{"formula": "parallel-stacked bilayer MoSi2N4 (AbBcBbA BcCaCcB)", "case": "atomic planes listed from the bottom, A/B/C for anions and a/b/c for cations", "xc": "rev-vdW-DF2 with spin-orbit coupling", "remark": "not checked against measurements", "computed band gap [eV]": 1.6}
{"formula": "perovskite cell of 4 SrTiO3 units with 3 of its strontium atoms replaced by barium", "case": "lowest arrangement found, (110) film at 0% biaxial strain, space group Pm", "xc": "LDA", "remark": "not checked against measurements; for one orientation of the dopants", "computed band gap [eV]": 2.0}